## trigonal TeSbI (space group P3m1, no. 156)
rVV10 results
calculated electronic band gap: 0.7 eV
experiment: TeSbI (phase not stated): optical gap 1.25 eV (along c, light polarised E parallel to c)

## tetragonal RaAuSF (space group P4/nmm, no. 129)
LDA+SOC results
remark: doubtful: the gap is so narrow that the bands may be crossed or inverted
calculated lowest direct band-gap energy E<sub>dir</sub>: 0.052 eV

## Cu4TiTe2S2 (space group Fmm2)
HISS results
hole effective mass (harmonic mean over directions): 0.684 mₑ
modulus of rigidity (Hill average): 27.82 GPa
isotropic Young's modulus in the Voigt–Reuss–Hill (VRH) scheme: 70.64 GPa
ω<sub>max</sub>(Γ) of the simulation cell: 396.0 cm-1
Cu<sub>4</sub>TiS<sub>4</sub>–Cu<sub>4</sub>TiTe<sub>4</sub> mixing energy (I-42m endmembers as reference): 36.77 meV atom⁻¹
polycrystalline Poisson's ratio ν (Hill average): 0.270

## monoclinic RbPBr<sub>6</sub> (space group C2/m, no. 12), (001) biaxial strain, ε = +3%
MS1 results
E(ε) − E(0): 1.176 meV atom⁻¹
direction-averaged in-plane stress σ<sub>ip</sub> (positive for tension): 0.207 GPa

## Cu2GaBS4 (space group I-4)
PET-OMAD-S+D3(BJ) (machine-learned potential) results
V/N: 15 Å^3/atom

## trigonal SnPb<sub>2</sub>Se<sub>3</sub> (space group P-3m1, no. 164)
HSE results
V/N: 29 Å^3/atom

## rhombohedral NiPt<sub>2</sub>Te<sub>6</sub> (space group R-3, no. 148)
DFT-LDA results
formation energy per atom: -0.3 eV/atom

## triclinic MgBeSn<sub>2</sub>P<sub>2</sub>As<sub>2</sub> (space group P1, no. 1), (001) biaxial strain, ε = +1%
DD-r²SCANH results
calculated electronic band gap: 1.5 eV

## tetragonal Sr<sub>2</sub>CuInO<sub>3</sub>S (space group P4/nmm, no. 129)
SevenNet-0 (machine-learned potential) results
V/N: 17 Å^3/atom

## cubic W<sub>3</sub>Mo<sub>5</sub> (space group Im-3m, no. 229)
optB88-vdW results
formation energy per atom: 0.0 eV/atom

## trigonal MgZn<sub>2</sub>S<sub>3</sub> (space group P3m1, no. 156)
M06-HF results
calculated lowest direct band-gap energy E<sub>dir</sub>: 8.494 eV

## rhombohedral magnesium telluride (space group R3m, no. 160), under 2 GPa
r²SCAN results
lowest zone-center optical phonon frequency (negative if imaginary): 33.93 cm-1
orientation-averaged phonon thermal conductivity at 300 K: 9.399 W/(m·K)
in-plane (⊥ c) lattice thermal conductivity at 300 K: 9.413 W/(m·K)
κ<sub>L</sub> along the c axis at 300 K: 9.370 W/(m·K)
mean κ<sub>lat</sub> of the monoisotopic crystal at T = 300 K: 9.759 W/(m·K)

## rhombohedral KSr<sub>2</sub>O<sub>6</sub>I (space group R-3, no. 148), (11-20) biaxial strain, ε = +0.75%
DFT-LDA results
remark: doubtful: the cells may differ in a second way, such as a distortion that only some of them made, so their differences needn't come from the stated change
E(ε) − E(0): -2.099 meV atom⁻¹
direction-averaged in-plane stress σ<sub>ip</sub> (positive for tension): 0.077 GPa

## hexagonal Li<sub>2</sub>Ba<sub>2</sub>BiAs (space group P-6m2, no. 187)
GGA-PBEsol results
remark: doubtful
ε<sub>s</sub>: 29

## hexagonal BaMg<sub>3</sub>Te<sub>4</sub> (space group P6<sub>3</sub>/mmc, no. 194)
GGA-PBEsol results
lowest zone-center optical phonon frequency (negative if imaginary): 25.77 cm-1
direction-averaged optical dielectric constant: 8.610
isotropically averaged refractive index n(λ → ∞): 2.934

## orthorhombic BaSr<sub>3</sub>Co<sub>2</sub>Pd<sub>2</sub>N<sub>2</sub> (space group Fmmm, no. 69), (010) biaxial strain, ε = +1%
GGA-PBEsol results
calculated electronic band gap: 0.0 eV

## monoclinic VTiTaC<sub>3</sub> (space group C2, no. 5)
HSE results
mean density of states in a window of roughly ±0.4 eV centred on E<sub>F</sub>: 0.293 states/eV per atom

## monoclinic Zr<sub>2</sub>TaNbO<sub>8</sub>F<sub>2</sub> (space group P2, no. 3), +2.25% equibiaxial strain in (001), other strain components zero
PET-OMAD-S (machine-learned potential) results
lowest zone-center optical phonon frequency (negative if imaginary): 96.32 cm-1

## trigonal InAuZrCl<sub>6</sub> (space group P3m1, no. 156)
GGA-PBEsol results
remark: doubtful: the cell and its end members may not have kept one structure
In<sub>2</sub>ZrCl<sub>6</sub>–Au<sub>2</sub>ZrCl<sub>6</sub> mixing energy (P-3m1 endmembers as reference): -0.014 meV atom⁻¹

## tetragonal Rb<sub>3</sub>KSe<sub>2</sub> (space group P-4m2, no. 115)
GGA-PBEsol results
lowest zone-center optical phonon frequency (negative if imaginary): 52.00 cm-1
direction-averaged optical dielectric constant: 3.401
isotropically averaged refractive index n(λ → ∞): 1.844

## orthorhombic Al<sub>4</sub>PAs<sub>3</sub> (space group Pmm2, no. 25), -1.5% [001] uniaxial strain
GW (G0W0@r²SCAN) results
calculated electronic band gap: 2.1 eV

## monoclinic Y<sub>4</sub>HfZrZn<sub>6</sub> (space group C2/m, no. 12)
MACE-MPA-0 (machine-learned potential) results
formation energy per atom: -0.3 eV/atom

## monoclinic P<sub>8</sub>SeS<sub>3</sub> (space group Cm, no. 8)
r²SCAN+rVV10 results
V/N: 20 Å^3/atom

## rhombohedral NiAg (space group R-3m, no. 166)
TM results
remark: doubtful
magnetization M: 0.3 μB/atom